First-principles data

Crystal & Space group & Case & Functional & Remark & Result & experiment \\
\hline
Tl$_{2}$MnSnCl$_{6}$ & R$\bar{3}$, no. 148 & - & PBEsol+SOC & not the ground state & largest spin moment on one atom 4.381 μB; largest orbital moment on one atom, in size 0.004 μB & - \\
Cd$_{4}$FeOTe$_{2}$Se$_{2}$ & C2, no. 5 & - & HSE & - & largest spin moment on one atom 3.516 μB & - \\
thortveitite-type indium pyrosilicate & - & silicon-site niobium (Nb$_\text{Si}$), x_Nb = 25% & HSE & doubtful: differences from other cells or methods may come from unequal k-meshes, smearings or other settings & largest spin moment on one atom 0.490 μB & - \\
Gd2SCl4 & C2/c & - & HSE & - & largest spin moment on one atom 7.008 μB & - \\
KCoCl3 & P63/mmc & (10-10) surface, 17.7 Å film & r²SCAN & - & largest spin moment on one atom 2.626 μB & - \\
BaGd2PdO5 & P4/mbm & (101) surface, 8.7 Å film & r²SCAN & - & largest spin moment on one atom 6.915 μB & - \\
Zn16CS15 & P3m1 & - & r2SCAN+rVV10 & doubtful: the moment doesn't fit the electron count, so bands are partly filled on this k-mesh & largest spin moment on one atom 0.615 μB & - \\
ScMnO$_{3}$ & P2$_{1}$/c, no. 14 & - & r²SCAN & not the ground state & largest spin moment on one atom 3.441 μB & ScMnO3 (hexagonal, P63cm): ordered moment 4 μB (for Mn, 4.2 K, approximate) \\
MnAl$_{5}$ & P$\bar{6}$2m, no. 189 & (10$\bar{1}$0) slab, 4.0 Å thin film & LDA & - & largest spin moment on one atom 2.087 μB & - \\
Cr$_{2}$Pt$_{6}$B & Fm$\bar{3}$m, no. 225 & - & r²SCAN & - & largest spin moment on one atom 3.633 μB; Poisson's ratio (Hill average) 0.388; longitudinal speed of sound in a polycrystal 4.240 km/s; transverse speed of sound in a polycrystal 1.814 km/s; elastic Debye temperature 250.4 K & - \\
Ni$_{8}$N & Fm$\bar{3}$m, no. 225 & - & HISS & - & largest spin moment on one atom 0.873 μB & - \\
Ag$_{2}$Cu$_{2}$TeO$_{6}$ & C2/m, no. 12 & - & HSE & not the ground state & largest spin moment on one atom 0.758 μB & - \\
EuHg$_{3}$ & - & thin (0001)-oriented layer, ca. 8 Å thick, outermost europium exchanged for lanthanum & GGA-PBEsol & - & largest spin moment on one atom 6.887 μB & - \\
Cd$_{5}$S$_{4}$Se & I$\bar{4}$, no. 82 & neutral cadmium vacancy (V$_\text{Cd}$) (next to 4 S), 30-atom supercell & LDA & - & largest spin moment on one atom 0.000 μB & - \\
KSmF$_{4}$ & Pnma, no. 62 & - & r²SCAN & - & largest spin moment on one atom 4.803 μB & - \\
Cs$_{3}$IrF$_{6}$ & C2/m, no. 12 & neutral native fluorine interstitial (F$_\text{i}$), 30-atom supercell & HSE03 & doubtful: differences from other cells or methods may come from unequal k-meshes, smearings or other settings & largest spin moment on one atom 0.639 μB & - \\
La$_{3}$Mn$_{2}$N$_{5}$ & Immm, no. 71 & (100) slab, 3.6 Å thin film & r²SCAN & not the ground state & largest spin moment on one atom 3.416 μB & - \\
CaI2 & R-3m & Te substituting for I, 1 in 24 & r²SCAN & doubtful: differences from other cells or methods may come from unequal k-meshes, smearings or other settings & largest spin moment on one atom 0.604 μB & - \\
RbNiBr$_{3}$ (rubidium nickel tribromide) & P6$_{3}$/mmc, no. 194 & (10$\bar{1}$0) slab, 6.3 Å thin film & PBEsol+SOC & not the ground state & largest spin moment on one atom 1.366 μB; largest orbital moment on one atom, in size 0.114 μB & - \\
Cs$_{2}$MnBr$_{6}$ & Fm$\bar{3}$m, no. 225 & (110) slab, 11.2 Å thin film & r2SCAN+rVV10 & - & largest spin moment on one atom 3.280 μB & - \\
Cs$_{2}$Sr$_{2}$PAs & P4mm, no. 99 & arsenic-site silicon (Si$_\text{As}$), x_Si = 25% & TPSS & doubtful: differences from other cells or methods may come from unequal k-meshes, smearings or other settings & largest spin moment on one atom 0.181 μB & - \\
delafossite ScCuO$_{2}$ & R$\bar{3}$m, no. 166 & copper-site bismuth (Bi$_\text{Cu}$), 1 out of 7 & PBEsol+U & doubtful: differences from other cells or methods may come from unequal k-meshes, smearings or other settings & largest spin moment on one atom 0.667 μB & - \\
cubic RhNaF₆ & Fm3̄m, cubic & (001) surface, 4.2 Å film & HSE & - & largest spin moment on one atom 1.180 μB & - \\
NaLaNiWO$_{6}$ & P2$_{1}$/m, no. 11 & - & r²SCAN & - & largest spin moment on one atom 1.663 μB & - \\